Computed values

Cs3Fe2F9 [P63/mmc]
functional: r2SCAN+U
average QTAIM atomic volume of Cs: 33.9 Å3
average QTAIM atomic volume of Fe: 7.5 Å3
average QTAIM atomic volume of F: 15.5 Å3